Calculated properties

| Crystal | Space group | Theory | Volume [Å³/atom] |
|---|---|---|---|
| C$_{16}$H$_{17}$N$_{3}$O$_{2}$ | P-1 | r²SCAN+rVV10 | 9.0 |